[PBEsol] Nb2S5 (I4/mmm): average DOS within approximately ±0.2 eV of the Fermi level = 0.443 states/eV per atom